{"formula": "PuOsB₄(0 1 0)", "sg": "Cmmm, No. 65", "case": "14.1 Å thick layer", "xc": "DFT-PBEsol", "remark": "not the ground state", "magnetic moment [μ_B/atom]": 0.72}